Calculated properties

Sn(OMe)4 adsorbed on α-cristobalite SiO2(101) with 4.9 single silanols per nm², adsorbed without dissociation, 0.61/nm² | r2SCAN+rVV10 | shortest bond from adsorbate Sn to surface O: 2.30 Å | shortest hydrogen bond (O-H···O, from the surface's H to the acceptor): 1.60 Å | largest change in Sn-O bond length on adsorption: 0.050 Å
adsorbed SnF₄ on hydroxylated alpha-Al₂O₃(0001), 15.3 bridging OH/nm², adsorbed without dissociation, 0.73/nm² | r2SCAN+rVV10 (remark: at best metastable, as a reacted form is lower in r2SCAN+rVV10; a bond of the surface opens) | shortest bond from adsorbate Sn to surface O: 2.15 Å | shortest hydrogen bond (O-H···F, from the surface's H to the acceptor): 1.55 Å | largest change in Sn-F bond length on adsorption: 0.098 Å